| Formula | Space group | System | Method | Remark | Result |
|---|---|---|---|---|---|
| La6RhSb2 | P31m | neutral Sb vacancy, 27-atom cell | vdW-DF-cx | - | density of states within about 0.4 eV of the Fermi level 1.244 states/eV per atom |
| C1 Si1 | Cm | P at the Si position (site 7 of 7), 7.14% P | HISS | - | density of states within about 0.4 eV of the Fermi level 0.078 states/eV per atom |
| hexagonal GdH₃ | P3̄c1 | neutral missing Gd atom, 24-atom cell | TM | doubtful | density of states within about 0.4 eV of the Fermi level 0.100 states/eV per atom; spin polarisation near the Fermi level 8.69 %; net spin moment of the cell 6.468 μB; largest spin moment on one atom 6.782 μB |
| Al3 Ge2 Mg3 Pd1 | P6̄2m | As at the Ge position, 25% As | HISS | - | density of states within about 0.4 eV of the Fermi level 0.121 states/eV per atom |
| Mo1 S10 Ta4 | R3m | vanadium at the Ta position (site 4 of 4), 25% V | rVV10 | - | density of states within about 0.4 eV of the Fermi level 0.491 states/eV per atom; spin polarisation near the Fermi level -8.54 %; net spin moment of the cell 0.903 μB; largest spin moment on one atom 0.837 μB |
| Hf6 N1 O1 | R3̄ | C at the N position, 1 in 4 | rev-vdW-DF2 | - | density of states within about 0.4 eV of the Fermi level 0.532 states/eV per atom |
| Ga5Al3N6P2 | Cm | Mg substituting for Al (site 3 of 3), 1 in 6 | r2SCAN+SOC | - | density of states within about 0.4 eV of the Fermi level 0.055 states/eV per atom |
| V2GaC | P63/mmc | Y substituting for V, 25% Y | r2SCAN meta-GGA | doubtful: the average over energy may be far from the value at the Fermi level itself, and can even change the other way | density of states within about 0.4 eV of the Fermi level 0.536 states/eV per atom |
| Cd1 Cu2 Si1 Te4 | Aem2 | - | OFR2 | - | density of states within about 0.4 eV of the Fermi level 0.268 states/eV per atom |
| BaSrRhGe | R3m | - | DFT (PBEsol) | - | density of states within about 0.4 eV of the Fermi level 0.920 states/eV per atom |
| Zr4ZnGa | I422 | - | HSE06 hybrid DFT | - | density of states within about 0.4 eV of the Fermi level 0.733 states/eV per atom |
| alpha-MoB₂ | - | Pd at the Mo position, 4.17% Pd | HSE06 hybrid DFT | - | density of states within about 0.4 eV of the Fermi level 0.307 states/eV per atom |